First-principles data

At the Boltzmann equation in PET-MAD, on a structure that the potential relaxed and DFT didn't level, ZnSO$_3$ (Pnma) (temperature: 300) shows a mean lattice thermal conductivity κ$_L$ at 300 K (BTE, machine learning potential) of 1.44 W/m·K, a maximum directional lattice thermal conductivity κ$_{lat}$ at T = 300 K (BTE with MLIP force constants) of 1.71 W/m·K, a lowest directional lattice thermal conductivity at 300 K from the Boltzmann transport equation with a machine-learning interatomic potential of 1.29 W/m·K, a ratio of maximum to minimum directional lattice thermal conductivity at 300 K from the Boltzmann transport equation with a machine learning interatomic potential of 1.33, an average isotopically pure lattice thermal conductivity at 300 K (BTE, machine-learning potential) of 1.44 W/m·K and an average phonon linewidth-to-frequency ratio at 300 K from the Boltzmann transport equation with a machine-learned interatomic potential of 6.18 %.